DFT results

detailed balance with unit sticking on RPBE//rev-vdW-DF2 run on cyclo-[CH2CH2CH2CHCH] on Al-terminated Ni2Al3(10-11) (remark: the same calculation in rev-vdW-DF2 missed its lab check on binding energies) finished: log10 of the desorption rate constant in s⁻¹ (200 °C) = 9.7, log10 of the desorption rate constant in s⁻¹ (300 °C) = 11.1, log10 of the desorption rate constant in s⁻¹ (400 °C) = 12.0
detailed balance with unit sticking on r²SCAN+rVV10//rev-vdW-DF2 run on PF3 on Al/Ru-terminated RuAl(110) (remark: the same calculation in rev-vdW-DF2 missed its lab check on binding energies; the slab's lower magnetic state isn't used) finished: log10 of the desorption rate constant in s⁻¹ (200 °C) = -8.3, log10 of the desorption rate constant in s⁻¹ (300 °C) = -4.0, log10 of the desorption rate constant in s⁻¹ (400 °C) = -1.0
detailed balance with unit sticking on rev-vdW-DF2 run on cyclic adsorbate cyclo[CH2CH2CH2CH2CH2] on a Pt(111) slab (remark: this method missed its lab check on binding energies) finished: log10 of the desorption rate constant in s⁻¹ (200 °C) = 9.3, log10 of the desorption rate constant in s⁻¹ (300 °C) = 10.5, log10 of the desorption rate constant in s⁻¹ (400 °C) = 11.2
detailed balance with unit sticking on optB88-vdW//rev-vdW-DF2 run on Hf(N(CH3)2)3Cp adsorbed on Si-terminated HfSi(210) (axes b < c < a) (remark: the same calculation in rev-vdW-DF2 missed its lab check on binding energies) finished: log10 of the desorption rate constant in s⁻¹ (200 °C) = 2.7, log10 of the desorption rate constant in s⁻¹ (300 °C) = 5.8, log10 of the desorption rate constant in s⁻¹ (400 °C) = 8.0
detailed balance with unit sticking on rev-vdW-DF2 run on SiF2I2/ZrSi2(021) (c < a < b setting, Si-terminated) (remark: this method missed its lab check on binding energies; some starts fell apart, so it may be short-lived) finished: log10 of the desorption rate constant in s⁻¹ (200 °C) = 11.0, log10 of the desorption rate constant in s⁻¹ (300 °C) = 11.9, log10 of the desorption rate constant in s⁻¹ (400 °C) = 12.5
detailed balance with unit sticking on optB88-vdW//rev-vdW-DF2 run on MoO2(acac)2 adsorbed on Mo(321), acac: acetylacetonate (remark: the same calculation in rev-vdW-DF2 missed its lab check on binding energies; some starts fell apart, so it may be short-lived) finished: log10 of the desorption rate constant in s⁻¹ (200 °C) = -53.3, log10 of the desorption rate constant in s⁻¹ (300 °C) = -40.2, log10 of the desorption rate constant in s⁻¹ (400 °C) = -31.0
detailed balance with unit sticking on optB88-vdW//rev-vdW-DF2 run on CO2 adsorbed on the Al/Cu-terminated (101) surface of θ-CuAl2 (remark: the same calculation in rev-vdW-DF2 missed its lab check on binding energies) finished: log10 of the desorption rate constant in s⁻¹ (200 °C) = 7.9, log10 of the desorption rate constant in s⁻¹ (300 °C) = 9.4, log10 of the desorption rate constant in s⁻¹ (400 °C) = 10.4